Computed values

LDA on r2SCAN+rVV10 geometries predicts that a substrate-free HfO2 film with a thickness of 4 cation layers, cut parallel to the (001) plane of the polar Pca21 crystal (c is the polar axis, no adsorbates, in-plane lattice allowed to relax, areas and surface polarity labels refer to the as-cut slab) (remark: not checked against measurements) has an energy of the parent bulk crystal relative to the bulk monoclinic (P21/c) phase of 48.6 meV per cation.